Calculated properties

| Formula | Symmetry | System | Method | Remark | Result |
|---|---|---|---|---|---|
| gaseous Cu(NH2)2⁺ | - | rearranged, cation of: diamidocopper | ωB97M-V//ωB97X-D3(BJ) | - | ground-state multiplicity 1 |
| β-gallium oxide | C2/m, no. 12 | complex of substitutional C on the O site and an O vacancy (C_{O}–V_{O}), in its lowest form at each charge | hybrid DFT (HSE06) | not checked against measurements | lowest principal value of the elastic dipole tensor for q = -2, E_F = E_VBM (positive = expansive) 2.7 eV; elastic dipole P_mid (intermediate eigenvalue, positive for outward expansion of the crystal), charge -2, E_F = VBM 10.8 eV; maximum eigenvalue of the elastic dipole tensor P_ij for q = -2 and E_F = E_VBM (positive = expansive) 15.0 eV |
| AlHCl2 adsorbed on Al-terminated RuAl(100) | - | - | detailed balance with unit sticking on optB88-vdW//rev-vdW-DF2 | the same calculation in rev-vdW-DF2 missed its lab check on binding energies | base-10 logarithm of the desorption rate constant in s⁻¹ at 200 °C -8.5; base-10 logarithm of the desorption rate constant in s⁻¹ at 300 °C -4.0; base-10 logarithm of the desorption rate constant in s⁻¹ at 400 °C -0.9 |
| the aqueous conversion of [Cu(H2P2O7)(H2O)5] (octahedral, doublet, ligand bound by 1 phosphoryl O, protonated at phosphoryl O ×2) to [Cu(H2P2O7)(H2O)4] (square pyramidal, doublet, ligand bound by 1 phosphoryl O, protonated at phosphoryl O ×2) | - | balanced by liquid water; ligand, in any protonation state: pyrophosphate | LC-ωPBE-D3(BJ)/SMD//B3LYP-D4 with no outer waters | not checked against measurements | standard Gibbs energy change at 25 °C -3.8 kJ mol⁻¹ |
| amorphous Ga-Zn oxide (Ga:Zn = 1:2) | - | Zn atom (neighbours O at 2.00, 2.01, 2.01 and 2.02 Å; nearest metal Zn at 3.09 Å; 4.97 Å from the defect) at an O vacancy (charge +1; the missing O was bonded to 1 Ga and 3 Zn; nearest metals Ga at 1.7 Å, Zn at 1.8 Å, Zn at 2.6 Å, Zn at 2.6 Å and Zn at 3.5 Å) | LAK on r²SCAN geometries | not checked against measurements; a learned potential made the glass; the isotropic part lacks core polarization; this form is never the stable one in HSE06 | Fermi contact term a_iso for ⁶⁷Zn 11.5 MHz; smallest-magnitude principal component of the zinc-67 hyperfine interaction 10.7 MHz; principal value of A(⁶⁷Zn) with the second-largest magnitude 10.9 MHz; principal ⁶⁷Zn hyperfine coupling constant of largest magnitude 13.1 MHz |
| gas-phase reaction Hf(OEt)4 → Hf(OH)(OEt)3 + C2H4 | - | - | ωB97M(2)//PBE0-D3(BJ) | not checked against measurements | one-step enthalpic barrier at 298 K 274.5 kJ mol⁻¹ |
| clean Si(001)-2×1 | - | reaction NH3(g) → NH2* + H* (dissociative adsorption; NH2 goes to the Si atom and H to the Ge atom) at neighbouring atoms of two dimers in one row (bare Si and bare Ge), 2.36 nm² cell | r²SCAN+rVV10 | - | zero-point correction to E_TS, with the separated reactants as the zero of energy -0.05 eV |
| monoclinic ZrO2(-111), hydroxylated (4.5 bridging OH per nm²) | - | reaction MoCl5 → MoCl4* + Cl* at a full inhibitor layer of trimethoxy(propyl)silane (bound by Si(nPr)(OMe)3 + H* → SiC5H13O2* + CH4O; 2.3 per nm²), 1.33 nm² cell, gas at 10 Pa | transition-state theory on r²SCAN+rVV10 | not checked against measurements; a higher saddle may lie on the way; a surface atom is drawn up, over an unknown barrier; from a constrained structure, not a true saddle; other bonds change too; with estimated vibrations | log₁₀ of the net reaction rate per surface site (s⁻¹) at 250 °C, side reactions ignored -23.5; log₁₀ of the net reaction rate per surface site (s⁻¹) at 400 °C, side reactions ignored -18.4; log₁₀ of the net reaction rate per surface site (s⁻¹) at 550 °C, side reactions ignored -15.1 |